Simulation summary

baddeleyite-type HfO2, interstitial cobalt atom, total magnetic moment 2 μB for q = +3 and 1 μB for q = +2 by HISS (remark: such values missed their lab check) -> photoluminescence linewidth at 0 K for recombination of a conduction-band electron with the defect in charge state +3 0.53 eV
4H-SiC (space group No. 186), silicon vacancy, cubic-like Si lattice site (k), N↑ − N↓ = 3 at charge -1 and 2 at charge -2 (moments in μB), local-minimum but not lowest-energy structure at charge -1 by HISS (remark: such values missed their lab check) -> emission FWHM at 0 K for hole capture in charge state -2 0.42 eV